Simulation summary

ZnAgYLa (F-43m), Au-on-Ag substitution, 1 out of 8 by PET-OMat-S (machine-learned potential) → substitution energy -1.07 eV